First-principles data

| formula | space group | system | functional | remark | result |
|---|---|---|---|---|---|
| rhombohedral BiSb₃Te₆ | R3̄m | - | r2SCAN+rVV10 | - | layer electron affinity 4.24 eV; layer thickness between outermost nuclei 7.44 Å; layer strain when freed -0.5 %; layer spacing in the crystal 10.37 Å; shortest contact between layers 3.87 Å |
| monoclinic Ga₂O₃ | - | Cl–Cl complex (ClO–ClO) | r2SCAN | - | binding energy (positive if they attract) (Cl_O(+1) + Cl_O(+1) → Cl_O–Cl_O(+2)) -0.33 eV |
| triclinic BaCuO₂(O₂) | P1̄ | (100) surface, O-terminated, with O and O beneath | r2SCAN | - | tensile surface stress averaged over directions 0.3 N/m |
| minrecordite (CaZn(CO₃)₂) | - | Nd replacing Ca (NdCa) | HSE06 | 4f levels left out | transition level above valence band (+1/-1) 5.24 eV; transition level below conduction band (+1/-1) 0.94 eV |